According to r2SCAN on HSE06 geometries, interstitial Y in diamond cubic Si [Fd-3m] (charge +2, spin 1/2, about C3v symmetry, nucleus: Y with 10 Si at 2.55 to 2.87 Å, part of the defect and with the most spin) has a Voronoi atomic spin population ρ of 0.173 electrons.